First-principles data

compound  space group  system  functional  remark  result
Nb6AsP5  Imm2  -  DFT (PBEsol)  -  unit cell dimension a 3.344 angstrom; unit-cell edge length b 9.999 angstrom; unit cell dimension c 11.34 angstrom; calculated density 6.895 g/cm³; mean distance to the closest neighbouring atom 2.517 angstrom; shortest nearest-neighbor distance 2.482 angstrom
AlGa3Sb4  P-43m  neutral Al interstitial, 32-atom cell  optB88-vdW  -  theoretical E_LUMO − E_HOMO 0.000 eV
TiHfSe4  #164  -  DFT (LDA)  -  DOS near EF (about ±0.4 eV) 0.255 states/eV per atom
Sc6In2CN  Fm-3m  -  SevenNet-l3i5 (machine-learned potential)  -  B0 94 GPa
MnVB8  #10  (110) surface plane, thickness t = 9.8 Å  DFT (PBE)  doubtful  mean distance to the closest neighbouring atom 1.777 angstrom; height difference between the highest and lowest nuclei in the film 8.215 angstrom; shortest nearest-neighbor distance 1.621 angstrom
NbVO4  #4  neutral Vac_O (site 3 of 4), 36 atoms/cell  DFT (PBEsol)  -  DOS near EF (about ±0.4 eV) 0.463 states/eV per atom; electron spin polarization in an energy window around EF 44.57 %; total spin magnetic moment of the cell 13.47 Bohr magnetons; largest local spin magnetic moment μ_spin 1.365 Bohr magnetons
gallium telluride  -  Si_Ga (site 2 of 3) in a sheet, with 5.56% silicon  DFT (PBEsol)  -  vacuum work function 3.78 eV
CuNiCo  -  slab cut parallel to the (100) plane, ~12 Å thick ({0001} of the parent hexagonal lattice), outermost Co replaced by Ir  DFT (r2SCAN)  -  net magnetic moment μ 0.52 μB per atom
Ga2In2Te3Se  -  two-dimensional crystal  DFT (PBEsol)  -  average in-plane Young's modulus of the sheet 51.57 N/m; mixing energy relative to isostructural InGaSe2 and InGaTe2 sheets -3.112 meV/atom
MoZrN2  #187  (11-20) surface plane, thickness t = 7.4 Å  DFT (LDA)  -  vacuum work function 3.58 eV
B2 ruthenium aluminide  #221  (110) surface plane, thickness t = 16.8 Å  DFT (LDA)  doubtful: it includes the strain energy of another functional's geometry  surface energy σ 2.68 J m⁻²
NiRu  #123  (110) surface plane, thickness t = 10.9 Å  DFT (PBEsol)  -  surface energy σ 2.93 J m⁻²